[r²SCAN] Y5Ir2 in C2/c, r2SCAN-relaxed structure, b < c < a: average Fermi velocity = 2.11 ×10⁵ m/s
[LAK] Zr2Ag in I4/mmm, r2SCAN structure: average Fermi velocity = 5.21 ×10⁵ m/s
[r²SCAN] BaSb2 in P21/m, r2SCAN structure, axes b < a < c (remark: without dispersion, so weakly bound layers or chains may lie too far apart; its Fermi surface is small, so slight doping could change this greatly): average Fermi velocity = 3.41 ×10⁵ m/s
[r²SCAN] ScNi2Si2 in I4/mmm, r2SCAN-optimized geometry: average Fermi velocity = 4.85 ×10⁵ m/s
[r²SCAN with spin–orbit coupling] ScPt2Sn in Fm-3m, r2SCAN structure (remark: the lattice has imaginary phonons at 295 K in one or more functionals): average Fermi velocity = 6.81 ×10⁵ m/s
[HSE] TaBe12 in I4/mmm, r2SCAN-optimized geometry: average Fermi velocity = 8.40 ×10⁵ m/s
[GGA-PBEsol] LaPd2Ga3 in P6/mmm, r2SCAN structure: average Fermi velocity = 7.66 ×10⁵ m/s
[GGA-PBEsol] Y5Pd2In4 in Pbam, after r2SCAN structural relaxation, unit cell with c < a < b: average Fermi velocity = 3.34 ×10⁵ m/s
[LAK] Ca3Ga5 in Cmcm, r2SCAN-relaxed structure, a < b < c: average Fermi velocity = 5.78 ×10⁵ m/s
[r²SCAN] LiRh3 in Imm2, structure optimized with r2SCAN, axes chosen so that b > c > a: average Fermi velocity = 5.77 ×10⁵ m/s
[LAK] LaPdGa6 in P4/mmm, r2SCAN-optimized geometry: average Fermi velocity = 8.46 ×10⁵ m/s
[GGA-PBEsol] Ni3Sn2 in Pnma, r2SCAN structure, axes b < a < c: average Fermi velocity = 3.86 ×10⁵ m/s
[LAK] HfWSi in Pnma, r2SCAN-optimized geometry with lattice parameters b < a < c: average Fermi velocity = 4.78 ×10⁵ m/s
[HSE] hexagonal close-packed Zn, r2SCAN-optimized geometry: average Fermi velocity = 17.7 ×10⁵ m/s
[r²SCAN with spin–orbit coupling] La3TiBi5 in P63/mcm, r2SCAN-optimized geometry (remark: without dispersion, so weakly bound layers or chains may lie too far apart): average Fermi velocity = 5.32 ×10⁵ m/s
[GGA-PBEsol] BaGe3 in P63/mmc, r2SCAN structure: average Fermi velocity = 10.7 ×10⁵ m/s